First-principles data

compound, space group, experiment, method, result
trigonal O₆OsScTi, No. 149, -, DFT (LDA), spin-spiral twist rate from the generalised Bloch theorem 559 ° per nm
tetragonal Mg₂S₄Sn, No. 82, "Mg2S4Sn (orthorhombic, Pnma): density 3.237 g/cm³ (single crystal, calculated from X-ray cell)", r2SCAN+rVV10, density 2.89 g cm⁻³; atomization energy per atom 3.87 eV/atom
hexagonal BFeGa, No. 187, -, DFT (r2SCAN), highest magnetic moment on any atom 1.80 Bohr magnetons; μ0M 0.00 T; spin polarization ratio at the Fermi energy (absolute value) 0.00 %; magnetic energy difference ΔE = E_other − EFM (lowest-energy other order) -154 meV per magnetic atom
tetragonal Br₂CaF₈, No. 97, -, r2SCAN+rVV10, bulk modulus 37 GPa